At the DFT-HSE06 level, Ir at the Hf position (Ir<sub>Hf</sub>) in m-HfO<sub>2</sub> (charge +2, spin 3/2, about C1 symmetry, nucleus: Ir with 6 O at 1.86 to 2.01 Å, part of the defect and with the most spin) (remark: transition-metal guests' couplings missed their lab check; the ground state is unsure; much of the isotropic part may be the PAW potential's error; the PAW potential made test molecules' isotropic parts too large; the orbital term is left out, and may be large; the isotropic part lacks core polarization; in a test radical the isotropic part was over 25% off the all-electron value) shows a Fermi contact hyperfine coupling of ¹⁹³Ir of -70.8 MHz.